First-principles data

Formula & Symmetry & System & experiment & Method & Remark & Result \\
\hline
Pb$_2$Mn$_2$PAs & Pmm2 & - & - & PBE & - & average DOS within approximately ±0.2 eV of the Fermi level 0.661 states/eV per atom; maximum local spin moment 2.915 μB \\
Hf$_8$N$_5$ & P-4m2 & +1.2% uniaxial strain along [001] & - & rSCAN & - & average DOS within approximately ±0.4 eV of the Fermi level 0.414 states/eV per atom \\
tin selenide & P6$_3$/mmc & - & SnSe (Pnma): formation enthalpy -91 kJ/mol & LDA & - & formation enthalpy -0.37 eV/atom \\
Pb$_2$SnTiO$_6$ & P4/mmm & at 3 GPa & - & PBEsol & - & cell parameter a 3.988 angstrom; lattice constant c 7.925 angstrom; density 8.920 g/cm3; ⟨d$_{NN}$⟩ 2.121 angstrom; average distance from the Sn site to its 6 nearest neighbors 2.014 angstrom \\
Fe2Co3Pt3 & P-4m2 & -1.6% biaxial strain in the (001) plane & - & PBE & - & volume 12.9 Å³/atom \\
MgTiH$_3$ & Cmcm & on the lattice of MgZrH3 & - & AM05 & - & calculated band gap 0.00 eV \\
BaPtCd & P-6m2 & - & - & PBE & without LO-TO splitting & top zone-centre optical mode 142 1/cm \\
YAl$_2$GaN$_4$ & Cmmm & +1.5% biaxial strain in the (010) plane & - & PBE & - & volume 10.7 Å³/atom \\